Computed values

At the SOGGA level, Ge substituting for Nb in TlNbOF4 (C2) (1 in 4) (remark: doubtful: it includes the strain energy of another functional's geometry) shows a substitution energy of 6.16 eV.

According to DFT-LDA, KCr5S8 (C2/m) (remark: not the ground state) has a calculated widest gap near the Fermi level of 0.203 eV and a calculated gap between filled and empty levels of 0.203 eV.

According to r2SCAN meta-GGA, the point defect v_O^× (site 2 of 4) in MgZn7O8 (C2) (32-atom supercell) has a mean outward shift of the defect site's first shell of neighbours of -0.213 Å and a largest shift of a host atom of 0.230 Å.

At the r2SCAN meta-GGA level, Y2IrGe (P2_1/m) shows a volume of 22.4 Å³/atom.

According to HSE06 hybrid DFT, a Ba3IrO6(010) slab (C2/m) (12.0-Å-thick slab) (remark: not the ground state) has a largest spin moment on one atom of 1.451 μB.

According to MVS, a TiMo2(110) slab (I4/mmm) (6.6-Å-thick slab) has a density of states within about 0.2 eV of the Fermi level of 1.038 states/eV per atom.

At the MS-B86bl level, CaLa2CSn (Cmmm) shows a calculated band gap of 0.00 eV.

According to r2SCAN+rVV10, the point defect Ir_Zn in cubic ZnTe (1/16 substitution) has a net spin moment of the cell of 3 μB and a largest spin moment on one atom of 1.413 μB.

According to r2SCAN meta-GGA, Ba3In2Sb4 (C2/m) has a mean distance from Sb to its 3 nearest neighbours of 3.099 Å.

According to r2SCAN meta-GGA, La6AlTe2 (P-62m) has a volume of 32.5 Å³/atom.

According to DFT (PBEsol), a MnTe2(001) slab (Pa-3) (6.3-Å-thick slab) has a work function of 4.40 eV.

According to DFT (PBEsol), a sheet of ScBr3 has an electron affinity of 4.14 eV.

At the r2SCAN meta-GGA level, In3Sn3Se8 (R-3m) shows a lattice constant a of 8.142 Å and a lattice constant c of 21.11 Å.

At the PET-MAD-S 1.6 (machine-learned potential) level, the point defect Mo_Ti (site 2 of 2) in Ti3GaO (Cmcm) (1/18 substitution) shows a substitution energy of 1.57 eV.

At the r2SCAN meta-GGA level, an InAl4P3Sb2(11-20) slab (R3m) (8.2-Å-thick slab) shows an electron affinity of 4.08 eV.

According to HSE06 hybrid DFT, the point defect Mg_Ta^× in Mg5Ta3N8 (R-3m) (32-atom host supercell, chemical potentials taken from the elemental phases) (remark: doubtful: it includes the strain energy of another functional's geometry) has a defect formation energy of 2.87 eV.

According to r2SCAN meta-GGA, a VRh2Ga(100) slab (I4/mmm) (7.8-Å-thick slab) has a surface energy of 2.21 J/m2.

At the DFT (PBEsol) level, a Ta2MoPd(110) slab (P4/mmm) (9.1-Å-thick slab) shows a surface energy of 2.41 J/m2.

At the DFT-LDA level, the point defect Cl_O (next to 2 Ru) in Ba2TaRuO6 (Cmmm) (1/18 substitution) (remark: doubtful: it includes the strain energy of another functional's geometry) shows a substitution energy of 2.63 eV.

According to r2SCAN meta-GGA, a (100) film of SrPd2Si2 (about 8 Å thick, with Zn for the outermost Pd) has a work function of 3.81 eV.

According to r2SCAN+D3(BJ), a sheet of Hf3SnS8 (P2/m) (layer count 2) has a mean electron mass of 0.33 m_e.

At the DFT (PBEsol) level, a Ti3V2C5(010) slab (C2/m) (6.3-Å-thick slab) shows a work function of 4.16 eV.

At the HSE06 hybrid DFT level, CoPt3 (Pmmm) shows a bulk modulus of 225 GPa.

At the DFT (PBEsol) level, the point defect O_i^× in TlGeVCl6 (P312) (27-atom supercell) shows a net spin moment of the cell of 4 μB and a largest spin moment on one atom of 1.296 μB.